According to r2SCAN+rVV10, Ba2Ge2Se5 [Pnma] has a 5p-projected electron count per Ba site in the occupied bands of 6.0, a barium 5p band centre (filled states only, valence band top at zero) of -12.66 eV, a 4s-projected electron count per Ge site in the occupied bands of 1.5, a germanium 4s band centre (filled states only, valence band top at zero) of -7.91 eV, a 4p-projected electron count per Ge site in the occupied bands of 2.2 and a 4p-projected electron count per Se site in the occupied bands of 4.8.
At the DFT-r2SCAN level, Zr5CBi3 [P6_3/mcm] shows a 6p-projected electron count per Bi site in the occupied bands of 3.5 and an occupied Bi 6p band center relative to the Fermi level of -3.89 eV.
At the DFT-r2SCAN level, MgP2 [P21/c] shows a 3p-projected electron count per P site in the occupied bands of 3.9 and a phosphorus 3p band centre (filled states only, valence band top at zero) of -3.30 eV.
According to DFT-r2SCAN, Hf4GaP [P4/mcc] has a 3p-projected electron count per P site in the occupied bands of 3.6 and an occupied P 3p band center relative to the Fermi level of -4.60 eV.
According to DFT-r2SCAN, LaMg4Sn2 [P4_2/mnm] has a 5d-projected electron count per La site in the occupied bands of 2.4, an occupied La 5d band center relative to the Fermi level of -1.98 eV, a 4f-projected electron count per La site in the occupied bands of 0.1, an occupied La 4f band center relative to the Fermi level of -1.38 eV, a 5s-projected electron count per Sn site in the occupied bands of 1.6 and an occupied Sn 5s band center relative to the Fermi level of -7.83 eV.
At the r2SCAN+rVV10 level, C18H20CuN6O14 [P-1] shows a 3d-projected electron count per Cu site in the occupied bands of 9.2, a copper 3d band centre (filled states only, valence band top at zero) of -2.00 eV, a 2p-projected electron count per C site in the occupied bands of 2.6, a carbon 2p band centre (filled states only, valence band top at zero) of -5.55 eV, a 2p-projected electron count per O site in the occupied bands of 4.5 and an oxygen 2p band centre (filled states only, valence band top at zero) of -3.96 eV.
At the DFT-r2SCAN level, Gd3ONS2 [C2/m] shows a 2p-projected electron count per N site in the occupied bands of 4.0, a nitrogen 2p band centre (filled states only, valence band top at zero) of -0.88 eV, a 3p-projected electron count per S site in the occupied bands of 4.8 and a sulfur 3p band centre (filled states only, valence band top at zero) of -1.97 eV.
According to DFT-r2SCAN, Zn4ZrTiO8 [C2/m] has a 2p-projected electron count per O site in the occupied bands of 5.1 and an oxygen 2p band centre (filled states only, valence band top at zero) of -3.06 eV.
At the DFT-r2SCAN level, Li6Po2Se [I4/mmm] shows a 6p-projected electron count per Po site in the occupied bands of 5.3, a polonium 6p band centre (filled states only, valence band top at zero) of -1.38 eV, a 4p-projected electron count per Se site in the occupied bands of 5.4 and a selenium 4p band centre (filled states only, valence band top at zero) of -2.00 eV.
According to DFT-r2SCAN, YNiGe3 [Cmmm] has a 4d-projected electron count per Y site in the occupied bands of 2.2, an occupied Y 4d band center relative to the Fermi level of -2.89 eV, a 3d-projected electron count per Ni site in the occupied bands of 8.9, an occupied Ni 3d band center relative to the Fermi level of -2.61 eV, a 4s-projected electron count per Ge site in the occupied bands of 1.4 and an occupied Ge 4s band center relative to the Fermi level of -9.20 eV.
At the DFT-r2SCAN level, Sc6Au2ON [Fm-3m] shows a 3d-projected electron count per Sc site in the occupied bands of 1.8, an occupied Sc 3d band center relative to the Fermi level of -1.89 eV, a 5d-projected electron count per Au site in the occupied bands of 9.5, an occupied Au 5d band center relative to the Fermi level of -4.50 eV, a 2p-projected electron count per O site in the occupied bands of 5.0 and an occupied O 2p band center relative to the Fermi level of -6.78 eV.
According to DFT-r2SCAN, Sc2Ti4Al3N3 [C2/c] has a 2p-projected electron count per N site in the occupied bands of 4.1 and an occupied N 2p band center relative to the Fermi level of -5.21 eV.